Simulation summary

compound & symmetry & system & theory & result & expt. \\
\hline
Ti2MoFe6 & P-62m & - & DFT (r2SCAN) & calculated density 7.36 g/cm^3; E_hull (compound itself excluded from the hull) 71 meV/atom; cohesive energy 4.85 eV/atom; total density of states (TDOS) at E_F 0.65 per eV per atom & - \\
Ba2Bi3 & #71 & spin-restricted & DFT (r2SCAN) & calculated density 7.61 g/cm^3; cohesive energy 3.12 eV/atom; total density of states (TDOS) at E_F 0.459 per eV per atom & - \\
Au2Al3Si5 & #121 & - & DFT (r2SCAN) & calculated density 5.35 g/cm^3; E_hull (compound itself excluded from the hull) 347 meV/atom; cohesive energy 3.98 eV/atom; total density of states (TDOS) at E_F 0.40 per eV per atom & - \\
Ga2ReN3 & Cmc21 & - & DFT (r2SCAN) & calculated density 8.82 g/cm^3; E_hull (compound itself excluded from the hull) 389 meV/atom; cohesive energy 4.67 eV/atom & - \\
Ba3Zn2O5 & C2 & - & DFT (r2SCAN) & calculated density 5.85 g/cm^3; E_hull (compound itself excluded from the hull) 20 meV/atom; cohesive energy 4.68 eV/atom & - \\
Mg3VN2Se2 & #11 & - & r²SCAN+rVV10 & calculated density 4.17 g/cm^3; E_hull (compound itself excluded from the hull) 70 meV/atom; cohesive energy 4.47 eV/atom & - \\
BaCaPd2O5 & #2 & - & DFT (r2SCAN) & calculated density 5.91 g/cm^3; E_hull (compound itself excluded from the hull) 113 meV/atom; cohesive energy 4.64 eV/atom & - \\
Ba2Hg6Sc3CrRu4O24 & #148 & - & r²SCAN+rVV10 & calculated density 8.45 g/cm^3; E_hull (compound itself excluded from the hull) 66 meV/atom; cohesive energy 4.77 eV/atom & - \\
WOCl4 & #79 & - & r²SCAN+U+rVV10 & calculated density 4.08 g/cm^3; E_hull (compound itself excluded from the hull) -35 meV/atom & density 3.95 g/cm³ (tetragonal) \\
CoCrZrO5 & P4/nmm & - & r²SCAN+U & calculated density 4.66 g/cm^3; E_hull (compound itself excluded from the hull) 264 meV/atom & - \\
ZnInPTe & #31 & - & r²SCAN+rVV10 & calculated density 5.27 g/cm^3; E_hull (compound itself excluded from the hull) 1 meV/atom; cohesive energy 3.04 eV/atom & - \\
WSi3 & #11 & - & DFT (r2SCAN) & calculated density 7.38 g/cm^3; E_hull (compound itself excluded from the hull) 117 meV/atom; cohesive energy 5.61 eV/atom; total density of states (TDOS) at E_F 0.25 per eV per atom & - \\
Ba4Mn2As2Te3 & #139 & - & r²SCAN+rVV10 & calculated density 5.86 g/cm^3; E_hull (compound itself excluded from the hull) 79 meV/atom; cohesive energy 4.21 eV/atom & - \\
Mg3Mo2O8F2 & #166 & - & r²SCAN+rVV10 & calculated density 3.19 g/cm^3; cohesive energy 5.47 eV/atom & - \\
Li2CuFeRh4O9 & #187 & - & r²SCAN+U & calculated density 6.45 g/cm^3; E_hull (compound itself excluded from the hull) 32 meV/atom & - \\
SrAu4S3 & #62 & - & DFT (r2SCAN) & calculated density 8.80 g/cm^3; E_hull (compound itself excluded from the hull) 51 meV/atom; cohesive energy 3.69 eV/atom; total density of states (TDOS) at E_F 0.14 per eV per atom & - \\
YCoHfN3 & Pnma & - & DFT (r2SCAN) & calculated density 8.93 g/cm^3; E_hull (compound itself excluded from the hull) 60 meV/atom; cohesive energy 6.26 eV/atom; total density of states (TDOS) at E_F 0.17 per eV per atom & - \\
Rb2TiNbSe4 & #156 & - & r²SCAN+rVV10 & calculated density 5.38 g/cm^3; E_hull (compound itself excluded from the hull) 84 meV/atom; cohesive energy 4.29 eV/atom; total density of states (TDOS) at E_F 0.12 per eV per atom & - \\
V8B & Cmcm & - & DFT (r2SCAN) & calculated density 6.17 g/cm^3; E_hull (compound itself excluded from the hull) 16 meV/atom; cohesive energy 5.05 eV/atom; total density of states (TDOS) at E_F 1.19 per eV per atom & - \\
Co6InN3 & #129 & - & DFT (r2SCAN) & calculated density 6.77 g/cm^3; E_hull (compound itself excluded from the hull) 83 meV/atom; cohesive energy 4.45 eV/atom; total density of states (TDOS) at E_F 0.45 per eV per atom & - \\
Sr2Cu3Co2N3 & P4mm & - & DFT (r2SCAN) & calculated density 5.50 g/cm^3; E_hull (compound itself excluded from the hull) 89 meV/atom; cohesive energy 4.19 eV/atom & - \\
NiMnF4 & #109 & - & r²SCAN+U & calculated density 4.33 g/cm^3; E_hull (compound itself excluded from the hull) 7 meV/atom & - \\
BaSn2AsN & Pna21 & - & r²SCAN+rVV10 & calculated density 5.63 g/cm^3; E_hull (compound itself excluded from the hull) 48 meV/atom; cohesive energy 3.93 eV/atom & - \\
TiNbSn2 & #194 & - & DFT (r2SCAN) & calculated density 7.83 g/cm^3; E_hull (compound itself excluded from the hull) 288 meV/atom; cohesive energy 4.39 eV/atom; total density of states (TDOS) at E_F 0.82 per eV per atom & - \\
WMoSi4 & #123 & - & DFT (r2SCAN) & calculated density 8.11 g/cm^3; E_hull (compound itself excluded from the hull) 0 meV/atom; cohesive energy 5.77 eV/atom; total density of states (TDOS) at E_F 0.07 per eV per atom & - \\
WB2O5 & #14 & - & DFT (r2SCAN) & calculated density 7.40 g/cm^3; E_hull (compound itself excluded from the hull) 248 meV/atom; cohesive energy 6.42 eV/atom & - \\
YbFeO3 & R3c & - & DFT (r2SCAN) & calculated density 7.98 g/cm^3; E_hull (compound itself excluded from the hull) 61 meV/atom; cohesive energy 5.58 eV/atom & YbFeO3 (Pnma): density 8.353 g/cm³ (single crystal, X-ray density, X-ray diffraction) \\
Zr2As2Te & #62 & - & r²SCAN+rVV10 & calculated density 6.95 g/cm^3; E_hull (compound itself excluded from the hull) 106 meV/atom; cohesive energy 5.18 eV/atom; total density of states (TDOS) at E_F 0.12 per eV per atom & - \\
Hf2Mn3Co & #194 & - & DFT (r2SCAN) & calculated density 10.43 g/cm^3; E_hull (compound itself excluded from the hull) 46 meV/atom; cohesive energy 4.73 eV/atom; total density of states (TDOS) at E_F 0.40 per eV per atom & - \\
NdAlBi2 & #2 & - & r²SCAN+rVV10 & calculated density 8.78 g/cm^3; E_hull (compound itself excluded from the hull) 43 meV/atom; total density of states (TDOS) at E_F 0.33 per eV per atom & - \\
Co2GaTaS6 & #166 & - & r²SCAN+rVV10 & calculated density 5.57 g/cm^3; E_hull (compound itself excluded from the hull) 45 meV/atom; cohesive energy 4.76 eV/atom; total density of states (TDOS) at E_F 0.27 per eV per atom & - \\
Cu5GaO3S & P-3m1 & - & r²SCAN+rVV10 & calculated density 5.78 g/cm^3; E_hull (compound itself excluded from the hull) 129 meV/atom; cohesive energy 4.27 eV/atom & - \\